Simulation summary

wurtzite GaN (P6<sub>3</sub>mc), Ir replacing Ga (Ir<sub>Ga</sub>), charge -1, spin 3/2, about C3v symmetry, nucleus: Ga with 4 N at 1.93 to 1.95 Å, 6.38 Å from the atom with the most spin, mean of 6 alike
functional: hybrid DFT (HSE06)
remark: the isotropic part lacks core polarization
Fermi contact term for ⁶⁹Ga: 2.36 MHz
anisotropic part (A∥ − a<sub>iso</sub>)/2 of the ⁶⁹Ga hyperfine interaction: 0.15 MHz

zinc-blende GaAs, C-Ga pair (C<sub>As</sub>–Ga<sub>As</sub>), charge 0, spin 1/2, about Cs symmetry, nucleus: Ga with 3 Ga at 2.38 to 2.52 Å, part of the defect and with the most spin
functional: hybrid DFT (HSE06)
remark: probably depends on the cell's size; the isotropic part lacks core polarization
Fermi contact term for ⁶⁹Ga: -120 MHz
anisotropic part (A∥ − a<sub>iso</sub>)/2 of the ⁶⁹Ga hyperfine interaction: 84.6 MHz

monoclinic ZrO<sub>2</sub>, Ga-Nb pair (Ga<sub>Zr</sub>–Nb<sub>Zr</sub>), charge -1, spin 1/2, about C1 symmetry, nucleus: Ga with 5 O at 1.93 to 2.09 Å, part of the defect, 3.15 Å from the atom with the most spin
functional: DD-PBE0 on HSE06 geometries
remark: the isotropic part lacks core polarization
Fermi contact term for ⁶⁹Ga: 115 MHz
anisotropic part (A∥ − a<sub>iso</sub>)/2 of the ⁶⁹Ga hyperfine interaction: 1.04 MHz

β-Ga2O3 (C2/m), Pd on Ga's site, charge 0, spin 1/2, on the Ga site with 6 O at a mean 2.00 Å, about C1 symmetry, nucleus: Ga with 6 O at 1.89 to 2.10 Å, 3.08 Å from the atom with the most spin
functional: r2SCAN on HSE06 geometries
remark: the isotropic part lacks core polarization; in a test radical the isotropic part was over 25% off the all-electron value
Fermi contact term for ⁶⁹Ga: -24.3 MHz
anisotropic part (A∥ − a<sub>iso</sub>)/2 of the ⁶⁹Ga hyperfine interaction: 0.74 MHz

zinc-blende GaP, N-Si pair (N<sub>P</sub>–Si<sub>Ga</sub>), charge 0, spin 1/2, about Cs symmetry, nucleus: Ga with 4 P at 2.35 to 2.42 Å, 4.08 Å from the atom with the most spin
functional: PBEsol on HSE06 geometries
remark: probably depends on the cell's size; rough, as it's sensitive to the k-mesh; the isotropic part lacks core polarization
Fermi contact term for ⁶⁹Ga: 60.2 MHz
anisotropic part (A∥ − a<sub>iso</sub>)/2 of the ⁶⁹Ga hyperfine interaction: 2.17 MHz